According to HSEsol, the point defect P$_{As}$ in Y$_{4}$AsTe$_{3}$ [Cmmm, #65] (substituted fraction x = 1/4) has a density of states within about 0.4 eV of the Fermi level of 0.355 states/eV per atom.

At the HSEsol level, the Cs$_{2}$TeCl$_{4}$Br$_{2}$ (100) surface [I4/mmm, #139] (7.5 Å thin film) shows a calculated band gap of 3.41 eV.

According to PET-OMat-S (machine-learned potential), the neutral point defect Ir$_{As}$ in Ir$_{6}$SrSiAs$_{3}$ [P$\bar{6}$m2, #187] (33-atom supercell, elemental reference states) has a defect formation energy of 1.67 eV.

According to GGA-PBEsol, the point defect Sb$_{Sn}$ (site 1 of 2) in Sn$_{6}$Ru$_{4}$Gd [I$\bar{4}$2m, #121] (dopant: Sb, 16.7%) has a lattice constant a of 6.804 Å, a lattice constant c of 9.813 Å, a mean distance from the doped site to its 4 nearest neighbours of 2.603 Å and a change in volume per atom of -0.280 %.